We ran PBEsol ΔSCF on HSE06 geometries on a Si atom (bonded to 3 O at 1.62 to 1.64 Å and 1 Si at 2.36 Å; 1.1 Å into the amorphous SiO2 from the interface) in a stack of SiO2 on Si(001) (model 4) (remark: atoms' shifts narrowly missed their lab check; one small model of the interface; the frozen core made Si's shifts 12% too large in test molecules; includes this model's interface dipole) and found that its Si 2p chemical shift from the average binding energy in the bulk-like region of the elemental Si is 2.42 eV, its Si 2p XPS shift (initial-state part, referenced to the average peak position inside the Si) is 1.19 eV and its final-state (relaxation) component of the Si 2p chemical shift referenced to the mean peak position inside the silicon is 1.23 eV.